Simulation summary

Hf3Os2Ge3 in Cmcm, orthorhombic was studied in DFT (r2SCAN), where its magnetic moment per atom equals 0.00 Bohr magnetons per atom.